- Pd3Au (I4/mmm), at 2 gigapascals: r²SCAN unit-cell parameter a 3.950 Å, unit-cell parameter c 7.887 Å, density 13.93 g/cm^3, mean NN distance 2.791 Å, shortest Au–X distance (X in the first shell) 2.791 Å, first-shell Au bond distance (max.) 2.793 Å
- Sr2AsI (R-3m), uniaxial strain ∥ [1-100]: -1.5%: CHGNet 0.3.0+D3(BJ) (machine-learned potential) mean atomic volume 33.8 A^3/atom
- ordered Mg0.2Zn0.8S (I-4): r²SCAN (remark: without LO-TO splitting) highest Γ-point phonon frequency 363 1/cm
- Ca2Fe3CoSi4 (C222): PBEsol mean atomic volume 14.8 A^3/atom